Al substituting for Zr near the a-ZrO₂/a-Al₂O₃ interface, 1.3 Å from interface 1 in a-ZrO₂, coordinated by 7 O
functional: HISS
remark: one site in one model; involves a charge at which the stack's own anions bond to each other; not converged with the cell's size; the same calculation in HSE06 missed its lab check
transition level above valence band of amorphous ZrO2 (+2/+1): 1.51 eV
transition level above valence band of amorphous ZrO2 (+1/-1): 2.29 eV